DFT results

formula & symmetry & theory & energy of formation [eV per atom] \\
\hline
TiZrC & R-3m & SevenNet-0 (machine-learned potential) & -0.6 \\